Simulation summary

| crystal | space group | expt. | functional | formation energy from the elements [eV atom⁻¹] |
|---|---|---|---|---|
| Ge2NSc2Y2 | I4/mmm | - | r²SCAN | -1.34 |
| Cu7K3RaS6 | C2/m | - | r²SCAN | -0.85 |
| Ge3Ni12Ta | P4/mmm | - | r²SCAN | -0.27 |
| Zr3PtN | Cmcm | - | r²SCAN | -1.36 |
| InNi4Zn | C2/m | - | r²SCAN | -0.05 |
| GaTiZnZr | I-4m2 | - | r²SCAN | -0.42 |
| Rh4Sc4Y3 | Immm | - | r²SCAN | -0.71 |
| La2O6W | C2/c | La2O6W (phase not stated): formation enthalpy = -2807 kJ/mol | r²SCAN | -3.28 |
| C25H24AgN8O3P | P1 | - | r2SCAN+rVV10 | -0.01 |
| Ag2BaLaSb2 | P-3m1 | - | r2SCAN+rVV10 | -0.88 |
| EuF6Rh | P-1 | - | r²SCAN | -2.85 |
| BeO6PbSi2 | C2/c | - | r²SCAN | -2.64 |